Computed values

With DFT-r2SCAN, we obtain for copper scandium oxide (Cu₂ScO₄) (I4₁/a) a per-axis rms displacement of Cu atoms from equilibrium at 0 K of 0.037 Å, a per-axis rms displacement of Sc atoms from equilibrium at 0 K of 0.042 Å and a per-axis rms displacement of O atoms from equilibrium at 0 K of 0.053 Å.